Calculated properties

Formula & System & Method & Remark & Result \\
\hline
H at the coincidence interface of Cu(111) with two sheets of 2H-MoS2 & one solute atom per 1.04 nm², matched at 19:12 surface cells, rotated by 6.6°, MoS2 strained by -0.2% and -0.2% & r2SCAN+rVV10 & not checked against measurements; an idealized interface, with no sites tried inside the MoS2 & segregation energy at the most stable site, relative to an interstitial site in bulk Cu (negative = favorable segregation) -0.06 eV \\
B at the Cu(111)/B1-TaN(111) CSL interface (Ta termination) & most stable interstitial site, one solute atom per 0.72 nm², matched at 13:9 surface cells, rotated by 13.9°, TaN strained by -2.3% and -2.3% & r2SCAN & not checked against measurements; an idealized interface, with no sites tried inside the TaN; the partner has distorted & solute trapping energy relative to an interstitial site in bulk Cu, negative if trapped -1.10 eV \\